| Formula | Symmetry | System | Method | Remark | Result |
|---|---|---|---|---|---|
| monoclinic ordered TiTa$_{0.5}$Nb$_{0.5}$N$_{2}$ | P2/m | P = 8 GPa | GGA-PBE | - | unit-cell parameter a 5.248 Å; cell parameter along the b axis 3.034 Å; lattice parameter c 5.291 Å; calculated density 8.890 g/cm³; average distance from each atom to its closest neighbor 2.128 Å |
| trigonal In$_{3}$Al$_{3}$PAs$_{5}$ | P3m1 | - | PET-OMat-S (machine-learned potential) | - | atomic volume 25.9 A^3/atom |
| Ag2CoAl | P4/mmm | at 4 GPa | WC | doubtful | near-Fermi-level density of states (DOS, window half-width ≈ 0.2 eV) 0.559 states/eV per atom |
| tetragonal MnCo$_{6}$Pt | P4/mmm | +1.5% biaxial strain parallel to (100), zero out-of-plane strain | GGA-PBE | - | magnetization M 1.53 Bohr magnetons per atom |